Computed values

- polar orthorhombic (Pca21) Hf0.5Zr0.5O2 with Li on 6.25% of the cation sites and compensating vacancies on 4.69% of the O sites, stress-free, one quasi-random Hf15Zr15Li2O61 cell, single domain, axis 1 the long one and 3 along the polarization as counted from fluorite: r2SCAN+rVV10 (remark: not checked against measurements; the polar phase is strongly distorted; functionals disagree widely) d33 piezoelectric coefficient 1.4 pm/V, thin-film piezoelectric coefficient d33,f along c, substrate-clamped 2.08 pm/V